| compound | space group | case | functional | calculated band gap [eV] |
|---|---|---|---|---|
| cubic Cr2AuSe4 | Fd-3m | - | HSE06 | 0.0 |
| rhombohedral Mg7Se5Te2 | R3m | +1% strain applied along the [11-20] axis | r²SCAN | 2.2 |
| orthorhombic AlBN2 | Aem2 | - | HSEsol | 3.4 |
| low-pressure Mg3BN3 | - | - | r²SCANh | 2.4 |
| tetragonal NbRu5PtAl5 | I-4m2 | - | HSEsol+SOC | 0.0 |
| γ-PbGe4O9 | - | +2.4% strain applied along the [100] axis | evGW0@PBEsol | 5.4 |
| cubic Ti3AlN | Pm-3m | +1.2% strain applied along the [001] axis | PBEsol | 0.0 |
| trigonal In2Al4P5Sb | P3m1 | - | PBEsol | 0.3 |